Calculated properties

compound	space group	system	functional	remark	result
GeSiAs2O	Cc	-3.6% (100) biaxial strain	HSE06@PBE	doubtful: the step to a band edge, which was taken from another method's bands, may not hold here	calculated smallest direct gap 1.369 eV
Cs2PdCuF6	Fm-3m	-	PET-MAD-S 1.6 (machine-learned potential)	-	volume 15.4 Å³ per atom
Fe2MnPtB4	Pm	-	PBEsol	-	formation energy -0.32 eV per atom
Au2CuSn3	Cmc21	+2% (001) biaxial strain	PET-OMAD-S (machine-learned potential)	-	volume 21.6 Å³ per atom
VS2	P-3m1	-	vdW-DF-C09	-	volume 16.3 Å³ per atom
Y3TaO7	Cmcm	-	optB88-vdW	doubtful	electron effective mass 0.97 electron masses
Ti3Al	P63/mmc	+3.6% shear strain between [0001] and [1-100]	MEAM (force field)	without LO-TO splitting	highest zone-center phonon 367 cm⁻¹
InBPAs	Pmm2	-	PBEsol	-	density 5.132 g/cm³; mean distance to the nearest neighbour 2.196 Å; lattice constant a 3.582 Å; lattice constant b 3.694 Å; lattice constant c 5.662 Å; mean distance from the B site to its 4 nearest neighbours 2.113 Å
PbSiCSn	P3m1	-	PBEsol	doubtful: it includes the strain energy of another functional's geometry	formation energy 0.41 eV per atom
HfTaSSe3	-	atomically thin sheet, +1.6% in-plane biaxial strain	PBEsol	-	density of states within about 0.2 eV of the Fermi level 0.350 states/eV per atom; energy relative to the unstrained cell 5.620 meV/atom; mean in-plane stress, positive in tension 1.493 N/m
InS	C2/m	-0.5% (001) biaxial strain	PBE+D3(BJ)	-	hole mass (harmonic mean over directions) 0.327 m_e; energy relative to the unstrained cell 0.297 meV/atom; mean in-plane stress, positive in tension -0.407 GPa
MnFeAl2Sn2	P-4m2	-1.2% (001) biaxial strain	MACE-MPA-0 (machine-learned potential)	-	volume 17.2 Å³ per atom